DFT results

Compound, Functional, Direct hole Auger coefficient Cp (log10) [cm⁶/s]
InSb with −0.3% applied strain, "golden rule with model ε(q) on k·p from HSE with spin-orbit coupling, exact exchange interpolated by composition", -26.20
InAs with −2% applied strain, "golden rule with model ε(q) on k·p from HSE with spin-orbit coupling, exact exchange interpolated by composition", -27.82
GaInSb2 at +1.1% strain, "golden rule with model ε(q) on k·p from HSE with spin-orbit coupling, exact exchange interpolated by composition", -26.12
In2PSb with −2% applied strain, "golden rule with model ε(q) on k·p from HSE with spin-orbit coupling, exact exchange interpolated by composition", -26.15